According to MS2, tetragonal Ba5 Si3 [I4/mcm] has a density of electronic states g(E) within roughly 0.4 eV on either side of the Fermi level of 0.539 states/eV per atom.
At the MACE-MPA-0+D3(BJ) (machine-learned potential) level, CrNbF6 [I4/mmm] (+4.5% biaxial strain in the (001) plane, other dimensions held) shows an energy relative to the unstrained structure of 41.48 meV atom⁻¹ and an avg. in-plane stress (+ = tension) of 6.189 GPa.
At the PBE+D4 level, cubic ordered LuSb0.75P0.25 [Pm-3m] shows a cell volume per atom of 25.9 Å³/atom.
According to DFT-PBE, HfScTi2Si4 [Pm] has a density of electronic states g(E) within roughly 0.2 eV on either side of the Fermi level of 0.471 states/eV per atom.